DFT results

Compound & System & Functional & Remark & Result \\
\hline
amorphous InGaZnO4 (cooled at 270 K/ps) & O atom (bonded to 2 In, 1 Ga and 1 Zn; 3.19 Å from the defect) at an O vacancy holding one H (charge +1; as H on metal; the missing O was bonded to 2 In and 2 Zn; nearest metals Zn at 1.7 Å, Zn at 2.0 Å, In at 2.1 Å, In at 3.0 Å and In at 3.5 Å) & LAK on r²SCAN geometries & such values missed their lab check; a learned potential made the glass; the sign means little, as η is near 1 & nuclear quadrupole coupling constant C_Q of ¹⁷O -1.24 MHz \\
a-InZnO (In:Zn = 1:1) & O atom (bonded to 3 In and 1 Zn; 3.15 Å from the defect) at an O vacancy (charge +2; the missing O was bonded to 1 In and 3 Zn; nearest metals Zn at 2.0 Å, Zn at 2.2 Å, Zn at 2.5 Å, In at 2.6 Å and Zn at 3.4 Å) & LAK on r²SCAN geometries & such values missed their lab check; a learned potential made the glass & nuclear quadrupole coupling constant C_Q of ¹⁷O -2.46 MHz \\
a-InGaO (In:Ga = 3:1) & O atom (neighbours In at 2.10 Å (which has 5 O), In at 2.16 Å (5 O), In at 2.22 Å (6 O); 3.62 Å from the defect) at an O vacancy holding one H (charge -1; as H on metal; the missing O was bonded to 3 In and 1 Ga; nearest metals In at 2.0 Å, Ga at 2.1 Å, In at 2.5 Å, In at 3.3 Å and In at 3.6 Å) & r2SCAN & such values missed their lab check; a learned potential made the glass; it may ionize in a larger cell; metals trap two of the electrons, and in HSE06 such forms are almost never as stable as charge +1; includes a lasting rearrangement of the glass & nuclear quadrupole coupling constant C_Q of ¹⁷O 2.91 MHz; electric field gradient asymmetry parameter 0.64 \\
amorphous oxide with a metal composition of In:Ga:Zn = 4:1:1 & O atom (bonded to 3 In and 1 Ga at 1.86 to 2.44 Å), defect-free, quenched sample 4 & r2SCAN & such values missed their lab check; a learned potential made the glass & nuclear quadrupole coupling constant C_Q of ¹⁷O -3.12 MHz; electric field gradient asymmetry parameter 0.70 \\
amorphous In-Ga-Zn oxide (In:Ga:Zn = 2:2:1) & O atom (bonded to 2 In, 1 Ga and 1 Zn at 1.88 to 2.33 Å), defect-free, quenched sample 3 & LAK on r²SCAN geometries & such values missed their lab check; a learned potential made the glass; the sign means little, as η is near 1 & nuclear quadrupole coupling constant C_Q of ¹⁷O -1.83 MHz \\
amorphous oxide with a metal composition of In:Ga:Zn = 3:1:2 & O atom (bonded to 1 In, 1 Ga and 2 Zn; 3.41 Å from the defect) at an O vacancy holding one H (charge +1; as H on metal; the missing O was bonded to 3 In and 1 Ga; nearest metals In at 2.0 Å, In at 2.2 Å, In at 2.3 Å, Ga at 2.8 Å and Zn at 3.2 Å) & HSE06 on r²SCAN geometries & such values missed their lab check; a learned potential made the glass & nuclear quadrupole coupling constant C_Q of ¹⁷O -3.62 MHz \\
amorphous oxide with a metal composition of In:Ga:Zn = 1:3:2 & O atom (bonded to 1 Ga and 2 Zn at 1.80 to 1.94 Å) (the lower in coupling of 2 such), defect-free, quenched sample 4 & LAK on r²SCAN geometries & such values missed their lab check; a learned potential made the glass & nuclear quadrupole coupling constant C_Q of ¹⁷O 4.75 MHz \\
a-InZnO (In:Zn = 2:1) & O atom (bonded to 3 In; 3.32 Å from the defect) at an O vacancy holding one H (charge -1; as H on metal; the missing O was bonded to 3 In; nearest metals In at 2.0 Å, In at 2.0 Å, In at 2.2 Å, In at 3.3 Å and In at 3.8 Å) & HSE06 on r²SCAN geometries & such values missed their lab check; a learned potential made the glass; the structure isn't a minimum in HSE06; it may ionize in a larger cell; metals trap two of the electrons, and in HSE06 such forms are almost never as stable as charge +1; includes a lasting rearrangement of the glass & nuclear quadrupole coupling constant C_Q of ¹⁷O 5.24 MHz \\
amorphous In-Ga-Zn oxide (In:Ga:Zn = 1:2:1) & O atom (bonded to 1 In and 2 Ga; 3.51 Å from the defect) at an O vacancy holding one H (charge +1; as H on metal; the missing O was bonded to 1 In, 1 Ga and 1 Zn; nearest metals Ga at 1.7 Å, Zn at 1.9 Å, In at 2.9 Å, Zn at 3.5 Å and Ga at 3.5 Å) & HSE06 on r²SCAN geometries & such values missed their lab check; a learned potential made the glass; includes a lasting rearrangement of the glass & nuclear quadrupole coupling constant C_Q of ¹⁷O 5.96 MHz \\
amorphous In-Ga-Zn oxide (In:Ga:Zn = 1:1:2) & O atom (bonded to 3 In and 1 Zn; 3.21 Å from the defect) at an O vacancy holding two H (charge 0; as two H on metals; the missing O was bonded to 3 In and 1 Zn; nearest metals In at 2.1 Å, Zn at 2.3 Å, In at 2.5 Å, In at 2.6 Å and Zn at 3.4 Å) & LAK on r²SCAN geometries & such values missed their lab check; a learned potential made the glass; includes a lasting rearrangement of the glass & nuclear quadrupole coupling constant C_Q of ¹⁷O 1.80 MHz \\
amorphous oxide with a metal composition of In:Ga:Zn = 4:2:3 & O atom (bonded to 2 In and 2 Zn; 3.36 Å from the defect) at interstitial H (charge -1; as H on metal; nearest metals Zn at 1.7 Å, In at 2.0 Å, Zn at 2.4 Å, Ga at 3.2 Å and In at 3.2 Å) & HSE06 on r²SCAN geometries & such values missed their lab check; a learned potential made the glass; usually not the lowest form at this charge & nuclear quadrupole coupling constant C_Q of ¹⁷O 2.37 MHz \\
amorphous oxide with a metal composition of In:Ga:Zn = 1:1:4 & O atom (bonded to 1 Ga and 2 Zn; 3.83 Å from the defect) at an O vacancy holding one H (charge +1; as H on metal; the missing O was bonded to 4 Zn; nearest metals Zn at 2.0 Å, Zn at 2.0 Å, Zn at 2.0 Å, Zn at 3.0 Å and Zn at 3.4 Å) & r2SCAN & such values missed their lab check; a learned potential made the glass & nuclear quadrupole coupling constant C_Q of ¹⁷O 5.08 MHz; electric field gradient asymmetry parameter 0.63 \\
a-InZnO (In:Zn = 1:2) & O atom (bonded to 4 Zn; 3.07 Å from the defect) at interstitial H (charge -1; as a hydroxyl; nearest metals In at 2.6 Å, Zn at 2.7 Å, In at 2.8 Å, Zn at 2.8 Å and Zn at 2.9 Å) & r2SCAN & such values missed their lab check; a learned potential made the glass; metals trap two of the electrons, and in HSE06 such forms are almost never as stable as charge +1; includes a lasting rearrangement of the glass & nuclear quadrupole coupling constant C_Q of ¹⁷O 2.33 MHz; electric field gradient asymmetry parameter 0.08 \\
a-InGaO (In:Ga = 1:2) & O atom (bonded to 2 In and 2 Ga; 3.91 Å from the defect) at an O vacancy holding one H (charge +1; as H on metal; the missing O was bonded to 1 In and 2 Ga; nearest metals Ga at 1.9 Å, Ga at 2.0 Å, In at 2.3 Å, In at 3.3 Å and Ga at 3.5 Å) & LAK on r²SCAN geometries & such values missed their lab check; a learned potential made the glass & nuclear quadrupole coupling constant C_Q of ¹⁷O 3.22 MHz \\
amorphous In-Ga-Zn oxide (In:Ga:Zn = 1:3:6) & O atom (bonded to 1 Ga and 3 Zn; 3.90 Å from the defect) at interstitial H (charge +1; as a hydroxyl; nearest metals Ga at 2.4 Å, In at 2.6 Å, In at 2.6 Å, Zn at 2.7 Å and Zn at 2.9 Å) & LAK on r²SCAN geometries & such values missed their lab check; a learned potential made the glass & nuclear quadrupole coupling constant C_Q of ¹⁷O -1.14 MHz \\
amorphous oxide with a metal composition of In:Ga:Zn = 2:1:1 & O atom (bonded to 2 In, 1 Ga and 1 Zn; 2.83 Å from the defect) at interstitial H (charge -1; as H on metal; nearest metals Zn at 1.6 Å, In at 1.8 Å, In at 3.2 Å, In at 3.4 Å and Ga at 3.5 Å) & r2SCAN & such values missed their lab check; a learned potential made the glass; usually not the lowest form at this charge; includes a lasting rearrangement of the glass; the sign means little, as η is near 1 & nuclear quadrupole coupling constant C_Q of ¹⁷O -2.98 MHz; electric field gradient asymmetry parameter 0.99 \\
a-InZnO (In:Zn = 1:5) & O atom (bonded to 4 Zn; 2.84 Å from the defect) at an O vacancy holding two H (charge +2; as one H on metal and a hydroxyl; the missing O was bonded to 1 In and 3 Zn; nearest metals Zn at 1.9 Å, Zn at 2.2 Å, In at 2.3 Å, Zn at 2.8 Å and Zn at 3.1 Å) & r2SCAN & such values missed their lab check; a learned potential made the glass & nuclear quadrupole coupling constant C_Q of ¹⁷O 1.88 MHz; electric field gradient asymmetry parameter 0.38 \\